DFT results

| Crystal | Space group | Case | Method | Remark | Result |
|---|---|---|---|---|---|
| gas-phase reaction P(NMe2)3 + H2O → P(NMe2)2(OH) + HNMe2 | - | - | PBE0-D3(BJ) | - | absolute wavenumber of the transition state's imaginary normal mode 213 cm-1; length of the O-H bond being cleaved at the first-order saddle point 1.557 Å; length of the P-N bond being cleaved at the first-order saddle point 1.933 Å; N-H distance of the forming bond at the TS 1.067 Å; P-O distance of the forming bond at the TS 2.170 Å |
| vacancy on an O site in an Mo(110)/a-SiO2/Mo(110) stack enriched by 1.8 O atoms per square nanometre | - | amorphous SiO2 region, 3.6 Å away from the last atomic plane of the electrode at interface 2, bonded to 2×Si, 8.9×10¹³ cm⁻² | HSE06 | one site in one model | electron transfer to the electrode from the defect (QTAIM/Bader), number of electrons -0.04; shortest Si-Si distance across the vacancy 2.52 Å |
| a-InGaZnO (In:Ga:Zn = 1:4:1) | - | Ga atom (bonded to 5 O; to 4 O without the defect; 3.49 Å from the defect) at an O vacancy (charge +2; the missing O was bonded to 3 Ga; nearest metals Ga at 1.8 Å, Ga at 2.1 Å, Ga at 2.3 Å, In at 2.8 Å and Ga at 3.3 Å) | r²SCAN | not checked against measurements; a learned potential made the glass; includes a lasting rearrangement of the glass; without the cell's charged background, about 0.2 eV higher per unit of positive charge; with the core hole its sign may differ | ΔE_B(Ga 1s, initial state) with respect to the pristine-film Ga average -0.12 eV; defect-induced initial-state shift in the Ga 1s binding energy of the same atom 0.16 eV |
| ordered Hf0.5Zr0.5O2 | Pc | substitutional tungsten on the hafnium site next to a hafnium monovacancy (W(Hf)–V(Hf)), ordered phase of the alloy, minimum-energy defect configuration at each q | DD-r2SCAN | the supercell may bias an open shell's anisotropy; not checked against measurements | biaxial strain coefficient of the formation energy ((001) plane, tensile strain positive) in charge state -3, Fermi energy at the valence-band maximum -46 meV/%; strain coefficient of the formation energy for uniaxial stress along [100], tension positive, charge state q = -3, E_F = VBM 40 meV/% |
| displacement of 2 H2O from [FeF2(H2O)4] by F⁻ to yield [FeF3(H2O)2]⁻ in water | - | - | ωB97M-V/SMD//B3LYP-D4 with no outer waters | this method missed its lab check; the method's mean absolute error on like measurements is 8.1 log units | log stability constant (log₁₀ K) at 25 °C 7.5; Δ_rG⦵(25 °C) -42.7 kJ/mol |
| amorphous In-Ga-O with In:Ga = 3:1 | - | O atom (bonded to 3 In; to 3 In and 1 Ga without the defect; 3.00 Å from the defect) at interstitial H (charge -1; as a hydroxyl; nearest metals In at 2.6 Å, In at 2.6 Å, In at 2.6 Å, In at 2.8 Å and In at 3.1 Å) | r²SCAN | not checked against measurements; a learned potential made the glass; it may ionize in a larger cell; metals trap two of the electrons, and in HSE06 such forms are almost never as stable as charge +1; includes a lasting rearrangement of the glass; without the cell's charged background, about 0.2 eV higher per unit of positive charge; with the core hole its sign may differ | ΔE_B(O 1s, initial state) with respect to the pristine-film O average -0.32 eV; defect-induced initial-state shift in the O 1s binding energy of the same atom -0.37 eV |
| gaseous SnH2(OH) | - | name: dihydrido(hydroxo)tin | binary-encounter-Bethe (BEB) theory on Hartree-Fock orbitals with an ωB97M-V threshold | not checked against measurements | peak total electron-impact ionisation cross-section 6.44 Å²; E(σ_max) for electron-impact ionization 68 eV |
| the reaction cyclo[C(CH2CH3)CH2CH2CH2CH2]* → cyclo[C(CH2CH3)CH2CH2CH2CH]* + H* on Co(0001) | - | - | rev-vdW-DF2 | this method missed its lab check | barrier height from the adsorbed reactant to the transition state 0.21 eV |
| clean Si(001)-2×1 | - | reaction SiHCl3(g) → SiCl3* + H* (dissociative adsorption) at the two atoms of one dimer (bare Si and bare Si), 2.36 nm² cell | r2SCAN+rVV10 | not checked against measurements | pre-reaction adsorption energy, negative when bound -0.41 eV; reaction energy relative to the separated reactants -2.48 eV |
| wurtzite GaN | - | substitutional iridium on the gallium site (Ir(Ga)), defects of charge +2 at 1 × 10²⁰ cm⁻³, no scattering by free electrons or holes | PBEsol (partly with r2SCAN force constants) + T-matrix and Boltzmann transport | the same calculation in r2SCAN missed its lab check on dopants that give free carriers; from a small supercell, whose images affect the defect strongly | mean inverse phonon lifetime at 1 THz from the defect mass difference alone 0.17 ns⁻¹; mean inverse phonon lifetime at 1.5 THz from the defect mass difference alone 1.1 ns⁻¹; mean inverse phonon lifetime at 2 THz from the defect mass difference alone 5.3 ns⁻¹; mean inverse phonon lifetime at 3 THz from the defect mass difference alone 110 ns⁻¹; mean inverse phonon lifetime at 4 THz from the defect mass difference alone 61 ns⁻¹; mean inverse phonon lifetime at 6 THz from the defect mass difference alone 31 ns⁻¹ |
| a 6-atom In cluster on monolayer WSe2 | - | lowest form found, unreacted with the surface | PBEsol | the same calculation in r2SCAN+rVV10 missed its lab check; a larger cell may hold a lower, longer shape | single-atom removal energy, referenced to an isolated adatom on the surface 1.45 eV |
| gas-phase dissociation BH2(NMe3)⁺ → BH(NMe3) + H⁺ | - | - | ωB97M-V//ωB97X-D3(BJ) | not checked against measurements; a ground state's spin is unsure | dissociation energy at 0 K 12.47 eV |
| gas-phase dissociative electron attachment e⁻ + SnH3(OSiMe3) → SnH2(OSiMe3)⁻ + H | - | - | ωB97M-V//ωB97X-D3(BJ) | not checked against measurements | minimum energy thermochemically required for the reaction at 0 K 0.80 eV |
| H–Kr pair (neutral atoms, isolated) | - | lowest state found, head-on (180° c.m. scattering), c.m. energies | scalar-relativistic ωB97M-V | not checked against measurements | distance of closest approach at 1 eV 1.776 Å; distance of closest approach at 3 eV 1.369 Å; distance of closest approach at 10 eV 0.992 Å; distance of closest approach at 30 eV 0.736 Å; distance of closest approach at 100 eV 0.4932 Å; distance of closest approach at 300 eV 0.3065 Å |
| Ag on Te's site in free-standing monolayer 2H-MoTe2 | - | - | HSE06 | not checked against measurements | formation energy when neutral (from fcc Ag and solid Te) 2.54 eV |
| solid Ti(C6H6NO)2(NMe2)2 (C6H6NO has SMILES Cc1cccc([O-])n1) | - | crystalline molecular solid, P-1 symmetry, primitive-cell Z = 2 | rev-vdW-DF2 | - | D_calc 1.348 g/cm³ |
| surface reaction AlH(CH3)2F* + TiF3* → Ti(CH3)F3* + AlH(CH3)F* on the Al-terminated γ-TiAl(110) surface | - | - | optB88-vdW//rev-vdW-DF2 | this method puts whole depositions too far uphill | surface reaction energy ΔE, each adsorbate in its own cell -0.54 eV |
| CFC(O)CCO* on Cu(111) | - | - | rev-vdW-DF2 | - | adsorbate net charge from Bader charge analysis -0.86 e; adsorbate-induced work function change, one adsorbate per 0.9 nm² 1.04 eV; highest harmonic vibrational frequency of the adsorbate 2062 cm-1 |
| H interstitial in amorphous In2O3 | - | charge -1, hydroxyl O bonded to In at 2.11, 2.24 and 2.40 Å, next O at 1.58 Å from H | r²SCAN | a learned potential made the glass; this method's wavenumbers just missed their lab check | ω(O-H), harmonic stretch 2597 cm-1; O-H bond length 1.022 Å; q_Bader(H) 0.61 e |
| the reaction Ru(EtCp)(dmpd)* → Ru(cyclo[C(CHCH3)CHCHCHCH])(dmpd)* + H* on Ru(0001) precovered with 0.6 (EtCp) per nm² | - | 1.59 nm² cell, dmpd: 2,4-dimethylpentadienyl | rev-vdW-DF2 | this method missed its lab check on clean surfaces' barriers | barrier height from the adsorbed reactant to the transition state 0.38 eV; change in transition-state energy from the clean surface, with both energies relative to the gas 0.30 eV |
| beta-Si3N4 | - | gold in an interstitial position (Au(i)) | HSE06 | a lower state may be missing; a charge may not be stable; this method missed its lab check on levels | PL band width W(300 K) for hole capture by the 0 state 0.63 eV |
| cubic perovskite SrNbO3 | Pm-3m | r2SCAN structure | r2SCAN + Boltzmann transport with a constant mean free path | this method missed its lab check | initial slope dρ_H/dB of the ordinary Hall resistivity at 295 K (negative if electron-like) -3.09 ×10⁻¹⁰ m³/C |
| clean Ir(111) surface | - | Al atom (bonded to 3 Cl, and to Ir of the surface) of intact adsorbed AlCl3, θ = 0.98 nm⁻² | PBEsol ΔSCF on r2SCAN+rVV10 geometries | its lab check passed, but had no case like this; its calibration, in a metal, may not carry over | Al 2p3/2 binding energy (referenced to the Fermi level, calibrated to one measured line) 73.40 eV |
| an isolated pair of neutral Cr and Nb atoms | - | lowest electronic state found, spin-unrestricted | scalar-relativistic r2SCAN | - | S² expectation value at an internuclear distance of 0.25 Å 0.76; S² expectation value at an internuclear distance of 0.3 Å 3.76; S² expectation value at an internuclear distance of 0.35 Å 3.76; S² expectation value at an internuclear distance of 0.4 Å 3.76; S² expectation value at an internuclear distance of 0.45 Å 3.76; S² expectation value at an internuclear distance of 0.5 Å 0.79 |
| gas-phase dissociative ionization e⁻ + TaEtCl4 → TaCl4⁺ + C2H5 + 2 e⁻ | - | - | PBE0-D3(BJ)//ωB97X-D3(BJ) | not checked against measurements | minimum energy thermochemically required for the reaction at 0 K 9.31 eV |
| gaseous GeH2(C2H4) | - | name: (ethylene)dihydridogermanium | ωB97X-D3(BJ) | - | r(Ge-H) (center to ligand) 1.571 Å; shortest centre–ligand Ge–C bond distance 2.225 Å; longest center-to-ligand Ge–C distance 2.444 Å; C2H4-Ge-H angle 89 degrees; H–Ge–H interatomic angle 98 degrees |
| PtCl2(CO)2 + HCl → PtHCl3(CO)2 (gas phase, oxidative addition) | - | - | ωB97M-V//ωB97X-D3(BJ) | - | Eckart tunnelling factor κ at 100 °C for the highest TS 1.7; Eckart tunnelling factor κ at 200 °C for the highest TS 1.4; Eckart tunnelling factor κ at 300 °C for the highest TS 1.2; Eckart tunnelling factor κ at 400 °C for the highest TS 1.2 |
| cation-deficient wurtzite Al0.75Sc0.25N with 2.08% of cation sites vacant to compensate O on 6.25% of anion sites | - | (0001) epitaxial film, 0% biaxial strain, alloy modeled by one Al35Sc12N45O3 SQS | LDA | not checked against measurements | static dielectric tensor component ε_11 = ε_22 at constant strain (3 ∥ c) 9.19; low-frequency dielectric constant for E ∥ c, clamped cell 12.08 |
| AlN | P63mc | ordered alloy with S substituting for 1 of 8 N atoms, wurtzite, charge-neutral Al8N7S supercell, space group P3m1, uniaxial tension along [0001], other stress components relaxed | r²SCAN | run without spin, though a magnetic state lies lower at the highest stress | true axial stress σ_t under 12.5% tensile strain 30.8 GPa; true axial stress σ_t under 13.1% tensile strain 29.8 GPa; true axial stress σ_t under 15% tensile strain 22.3 GPa |
| vacancy-compensated Sc-doped Pca2₁ ZrO2, Sc on 6.25% of cation sites and vacancies on 1.56% of O sites | - | single-domain (001) epitaxial film at -1% in-plane biaxial strain, single Zr30Sc2O63 SQS, 1 ∥ long axis, 3 ∥ polarization defined relative to the fluorite phase | r2SCAN+rVV10 | not checked against measurements | piezoelectric stress constant e33 -1.11 C/m2; piezoelectric stress constant e31 -0.90 C/m2; piezoelectric stress constant e32 -1.75 C/m2; piezoelectric stress constant e15 -0.10 C/m2; piezoelectric stress constant e24 0.78 C/m2 |
| the aqueous cleavage of the Si-O bond of Si(OH)2-O in the ring Si(OH)2O(Si(OH)2O)3 (a cluster model of SiO2) by HF2⁻ | - | 3 further explicit waters, etchant at 1 mol/L, associative path | ωB97M-V/C-PCM//B3LYP-D4 | this method missed its lab check | ΔG_RC relative to isolated reactants (T = 25 °C) -23.6 kJ/mol; Gibbs free energy of the first transition state (Si-F bond formation and H transfer) relative to the separated reactants at 25 °C 23.3 kJ/mol; G(first intermediate, adduct) − G(separated reactants) at 25 °C -0.1 kJ/mol; relative Gibbs energy of TS2 (hydrogen transfer, 25 °C, separated reactants as zero) 11.1 kJ/mol; Gibbs free energy of the second intermediate (adduct) relative to the separated reactants at 25 °C 14.6 kJ/mol; relative Gibbs energy of intermediate 3 (adduct, 25 °C, separated reactants = 0) 14.6 kJ/mol |
| low-cristobalite SiO2(101) with 4.9 single silanol groups per square nanometre | - | reaction O-Zr(C5H5)(NMe2)2* + O3 → O-Zr(NMe2)2(C5H5O3)* (oxidant's insertion; following O-H* + ZrCp(NMe2)3 → O-Zr(C5H5)(NMe2)2* + HNMe2; the grafted Zr is bonded to one O of the surface), periodic surface cell, 1.63 nm² | RPBE//r2SCAN+rVV10 | not checked against measurements; an electron probably moves on adsorption; the surface has already gained unpaired spins | pre-reaction adsorption energy, negative when bound -0.35 eV |